Calculated properties

Crystal, Symmetry, Case, Method, Remark, Ionization potential (IP) [eV]
Hg3Zn2Te5, No. 119, "(100) face, 4.5 Å thick film", HSE06 hybrid DFT, -, 5.50
ScWN3, No. 11, "(010) face, 6.9 Å thick film", optB88-vdW, -, 4.48
VMoNbS6, -, "neutral missing S atom (next to 1 Nb and 2 V) in a sheet, 27-atom supercell", HSE06 hybrid DFT, "doubtful: the k-points may have missed a band edge, or a crossing of bands", 6.27
CuBSSe, No. 9, "(010) face, 10.8 Å thick film", PBEsol+D3(BJ), -, 5.27
SrCu2SiS4, No. 121, "(100) face, 15.3 Å thick film", DFT-LDA, -, 4.87
CsBr3, No. 166, "(11-20) face, 9.6 Å thick film", GGA-PBEsol, -, 6.09
Na2CN2, No. 12, "(010) face, 14.8 Å thick film", HSE06 hybrid DFT, -, 5.05
BaBePH, No. 156, "(11-20) face, 9.9 Å thick film", HSE06 hybrid DFT, -, 3.98
orthorhombic CaZrO3, Pnma, "(001) surface, 8.3 Å film", r2SCAN+rVV10, -, 6.13
Y2O2BrI, No. 99, "ultrathin sheet, 2L", r2SCAN+D3(BJ)-ATM, -, 6.51
MgCdZnSe3, No. 186, "(10-10) face, 3.6 Å thick film", r2SCAN+D3(BJ), -, 5.84
MgHgSe2, No. 33, "(100) face, 3.7 Å thick film", HSE06 hybrid DFT, -, 6.19
Cd2SeTe, P4/nmm, "(100) surface, 8.3 Å film", HSE06 hybrid DFT, doubtful: this k-mesh is coarse for a metal, 5.32
MgCd3S3Se, P3m1, "(11-20) surface, 6.2 Å film", DFT-LDA, -, 6.13
Zr2CoS4, Cm, "(010) surface, 5.4 Å film", r2SCAN meta-GGA, doubtful, 4.55
Cs2OsCl5Br, No. 107, "(100) face, 14.6 Å thick film", HSE06 hybrid DFT, -, 6.24
SrZnAsF, No. 129, "(100) face, 4.1 Å thick film", GGA-PBEsol, -, 4.10
SrCaTi2O6, No. 121, "(100) face, 8.1 Å thick film", r2SCAN meta-GGA, -, 6.41
Rb3AuSn4, Pmmn, "(100) surface, 14.1 Å film", DFT-LDA, -, 2.92
Sc3In2Te6, No. 12, "(110) face, 11.9 Å thick film", r2SCAN meta-GGA, -, 4.80
CdHg4SeTe4, Imm2, "(010) surface, 4.6 Å film", DFT-LDA, -, 5.31
Cs2Po5, C2/m, "(001) surface, 15.9 Å film", vdW-DF-C09, -, 3.00
Cd2HgSe2Te, No. 8, "(010) face, 6.6 Å thick film", SG4, -, 5.26
Sr2Rh, -, "(111)-oriented slab, ~8 Å thick, outermost Sr replaced by Na", HSE06 hybrid DFT, "doubtful: the k-mesh, or the interpolation on it, may be too coarse", 3.13
InSnBr3, No. 161, "(11-20) face, 15.9 Å thick film", GGA-PBEsol, -, 5.58
antipolar orthorhombic ZrO2, -, "(010) face, 15.1 Å thick film", r2SCAN meta-GGA, -, 7.38
GaAl2P3, No. 20, "(110) face, 15.5 Å thick film", DFT-LDA, -, 5.73
PtSiS, No. 29, "(100) face, 5.8 Å thick film", WC, -, 5.90
RhSeI, No. 11, "ultrathin sheet, 2L", HSE06+D3, -, 5.73
ZrP2O6F2, P-3m1, "sheet, 3 layers", r2SCAN-L, -, 7.94
WTiO4, P21212, "(010) surface, 9.9 Å film", GGA-PBEsol, -, 4.98
In2AlAs3, No. 5, "(100) face, 12.6 Å thick film", SOGGA, -, 4.98